formula & symmetry & system & functional & remark & result \\
\hline
Ra2Ba2O(O2)3 & P4/mmm & (001) surface & r2SCAN & from the mean of two faces 1.4 eV apart; the crystal distorts in a learned potential & ionization potential (semilocal DFT) 2.67 eV; CBM depth below vacuum (semi-local functional) 0.78 eV \\
Pt9Ge2As6 & Fm-3m & - & r2SCAN+rVV10 & - & net magnetic moment μ 0.00 μB per atom \\
Mg8TiHg7 & P4mm & - & r2SCAN & - & compression modulus 57 GPa \\
Mg4Te3S & Pmm2 & - & r2SCAN & - & high-frequency dielectric constant ε∞ (r2SCAN) 4.78 \\
BeGaPTe & R3m & - & r2SCAN+rVV10 & - & compression modulus 73 GPa \\
TaAsO5 & C2 & - & r2SCAN & - & compression modulus 40 GPa \\
CsLiPt4Al8 & R-3m & - & r2SCAN & - & net magnetic moment μ 0.00 μB per atom \\
anticotunnite sodium monosulfide & - & - & r2SCAN & - & net magnetic moment μ 0.00 μB per atom \\
Ca4Cu3Ga & Amm2 & (001) surface & PBEsol & - & surface energy σ 0.54 J m-2 \\
Pt8Al & Cmmm & (191) surface & r2SCAN & - & vacuum work function 5.54 eV \\
MgTa2B6 & R-3m & - & r2SCAN & - & volumetric mass density 9.18 g/cc; decomposition energy (negative if stable) -75 meV per atom; atomisation energy per atom 6.75 eV/atom; N(EF) 0.08 per eV per atom \\
FrLi3Al8Sb4Te8 & I-4m2 & - & G0W0@r2SCAN & - & theoretical G₀W₀ quasiparticle band gap 2.31 eV \\
CsBO2 (caesium metaborate) & R-3c & (01-12) surface & r2SCAN & - & surface energy σ 0.21 J m-2 \\
Tl4S3 & Pnma & - & r2SCAN & - & compression modulus 18 GPa \\
Rb2C9 & P6/mmm & - & r2SCAN & - & average volume per atom 12.7 Å3/atom \\
Ba3Sr4Ca2Mg6Cu6P12 & P-3 & - & HSE06 & - & theoretical min. direct gap 1.50 eV; volumetric mass density 3.94 g/cc \\
Hf6O & R-3 & - & r2SCAN & - & average volume per atom 19.4 Å3/atom \\
chalcopyrite-ordered InGaAs2 & - & - & r2SCAN & - & average volume per atom 25.5 Å3/atom \\
BiAl2O3F3 & P31m & - & r2SCAN+rVV10 & - & volumetric mass density 5.53 g/cc; decomposition energy (negative if stable) 8 meV per atom; atomisation energy per atom 5.43 eV/atom \\
Pt3Te2 & R-3m & - & r2SCAN+rVV10 & - & formation energy from the elements -0.20 eV/atom \\
Hf2Ti5Al13 & P4/mmm & - & r2SCAN & - & volumetric mass density 4.83 g/cc; decomposition energy (negative if stable) 79 meV per atom; atomisation energy per atom 4.54 eV/atom; N(EF) 0.49 per eV per atom \\
Cs3HgInTeS3 & P21/c & - & r2SCAN & - & shear modulus μ 5 GPa; elastic modulus (E) 14 GPa \\
Li11CuZr4Nb4Te8O48 & P1 & - & r2SCANh & - & average volume per atom 11.0 Å3/atom \\
KH2PO4 & Fdd2 & - & r2SCAN & - & shear modulus μ 17 GPa; elastic modulus (E) 42 GPa \\